First-principles data

Task: estimate the r²SCAN+rVV10 result for rubidium gold telluride (RbAuTe) (#51).
Answer: ρ 6.41 g/cm³, formation energy ΔEcp relative to the most competing phases -53 meV/atom and atomization energy per atom 3.12 eV per atom

Task: estimate the r²SCAN result for AgK₂Cl₃F₂ (#123).
Answer: ρ 3.14 g/cm³, formation energy ΔEcp relative to the most competing phases 65 meV/atom and atomization energy per atom 2.93 eV per atom

In the lab, MnSnF6 (R-3) shows a density of 3.98 g/cm³ (LiSbF6 type, pycnometry).
Q: What does r²SCAN give for manganese tin fluoride (MnSnF₆) (#148)?
A: The ρ is 4.13 g/cm³, the formation energy ΔEcp relative to the most competing phases is -93 meV/atom and the atomization energy per atom is 4.29 eV per atom.

Q: What does r²SCAN give for CeRu5Al4 (R-3m)?
A: The net magnetization is 0.00 μB/atom.

Q: What does r²SCAN+U+rVV10 give for rubidium nickel molybdenum chloride (RbNiMoCl₆) (#17)?
A: The ρ is 3.01 g/cm³ and the formation energy ΔEcp relative to the most competing phases is 80 meV/atom.

Task: estimate the HSE result for strontium mercury fluoride (Sr₂HgF₆) (#164).
Answer: computed minimum direct band gap 4.62 eV

Q: What does GGA-PBE give for Mn2Co (I4/mmm)?
A: The maximum on-site magnetic moment is 2.32 μB, the magnetic polarization J is 0.00 T, the modulus of the electron spin polarization P(EF) is 0.0 % and the ferromagnetic stabilization energy relative to the lowest competing magnetic order is -155 meV per magnetic atom.

Task: estimate the GGA-PBE result for calcium lanthanum manganese iodide (CaLa₃Mn₃I) (#166).
Answer: net magnetization 1.22 μB/atom